orthorhombic gersdorffite (AsNiS) by LDA -> calculated bandgap energy 0.00 eV
NiSiTa [No. 189], (10-10) surface plane, 21.2 Å thick by HISS -> work function Φ 3.72 eV